Simulation summary

According to r²SCAN+rVV10, InSbTe<sub>3</sub> (R3m) (at the lattice parameters of BiSbTe<sub>3</sub>) (remark: doubtful: so small a gap may close between the k-points) has a calculated VBM–CBM gap of 0.1 eV.

At the PBE level, CrCdSe<sub>2</sub> (R3m) (+2% strain applied along the [11-20] axis) shows a calculated VBM–CBM gap of 0.0 eV.

According to r²SCAN+rVV10, β-GaS (P63/mmc) has a calculated VBM–CBM gap of 1.8 eV. Measurements on it find a band gap of 2.5 eV.

According to PBEsol+D3(BJ), InNaTe<sub>2</sub> (I4/mcm) has a calculated VBM–CBM gap of 0.6 eV.

At the PBEsol level, AgMgN (F-43m) shows a calculated VBM–CBM gap of 0.0 eV.

At the GLLB-SC level, ZnMg<sub>5</sub>S<sub>6</sub> (C2/m) (ε = +2% along [100], all other strain components zero) shows a calculated VBM–CBM gap of 3.3 eV.

According to PBEsol, Y<sub>3</sub>CF<sub>5</sub> (P-62m) (P = 6 GPa) has a calculated VBM–CBM gap of 0.9 eV.

According to PBE, MoTiC (P3m1) (-0.5% strain applied along the [0001] axis) has a calculated VBM–CBM gap of 0.0 eV.